transition-state theory on optB88-vdW//r²SCAN+rVV10 run on amorphous HfO2 with 6.7 OH per nm², reaction O-H* + Hf(NMe2)4 → O-Hf(NMe2)3* + HNMe2 (Hf(NMe2)4 = tetrakis(dimethylamido)hafnium) at a full inhibitor layer of pyrrole (bound by pyrrole + OH* → C4H4N* + H2O; 3.3 per nm²), less one molecule per cell,, 1.19 nm² cell, gas at 10 Pa (remark: not checked against measurements; one patch of a glass that a learned potential made; the top may be a constrained point on the way into the layer; with estimated vibrations) finished: Arrhenius parameter Ea for the rate constant from the adsorbed state at 250 °C = 0.26 eV, log10 of the rate constant from the adsorbed state in s⁻¹ at 250 °C = 6.4, log10 kr (reverse reaction, kr in s⁻¹) at 250 °C = 1.6, log10 of the reaction probability per surface collision at 250 °C = -0.4